The point defect V_{In}× (next to 3 Ag, 3 Au and 6 In) in Au-Ag-In compound Au5Ag4In3 [#8] (36 atoms per supercell, pure elements as reference) was studied in PET-OMat-S (machine-learned potential) (remark: doubtful: a label or description may not fit the structure that was computed), where its formation enthalpy equals 0.5 eV. The point defect V_{W}× (next to 2 Ti and 6 W) in Ti-W compound Ti3W5 [#12] (in the tungsten-rich limit, using a cell of 24 atoms) was studied in optB86b-vdW (remark: doubtful: it includes the strain energy of another functional's geometry), where its formation enthalpy equals 3.7 eV. The point defect V_{I}× (next to 1 Cl and 1 I) in ICl [#8] (in the iodine-rich limit, using a cell of 32 atoms) was studied in PBEsol+D3(BJ) (remark: doubtful: it includes the strain energy of another functional's geometry), where its formation enthalpy equals 1.5 eV. The point defect C_{i}× in Mg-Y compound Mg5Y [#155] (in the magnesium-rich limit, using a cell of 24 atoms) was studied in LDA (remark: doubtful: it includes the strain energy of another functional's geometry), where its formation enthalpy equals 1.3 eV. The point defect V_{Ge}× (4-fold site) in Ca2AgZn4Ge3 (calcium silver zinc germanide) [#115] (30 atoms per supercell, pure elements as reference) was studied in BEEF-vdW (remark: doubtful: it includes the strain energy of another functional's geometry), where its formation enthalpy equals 1.0 eV. The point defect Ga_{Ir}× in Y-Ir-Ga compound Y2Ir3Ga [#166] (24 atoms per supercell, pure elements as reference) was studied in r²SCAN, where its formation enthalpy equals 0.4 eV. Within HSE06, the point defect V_{Si}× in Zr5TaSi4 (zirconium tantalum silicide) [#83] (30 atoms per supercell, pure elements as reference) (remark: doubtful: it includes the strain energy of another functional's geometry) is found to have a formation enthalpy of 3.9 eV. Within SOGGA, the point defect Hf_{Sc}× in Sc-Hf-Pt compound ScHfPt6 [#123] (32 atoms per supercell, pure elements as reference) (remark: doubtful: it includes the strain energy of another functional's geometry) is found to have a formation enthalpy of -0.4 eV.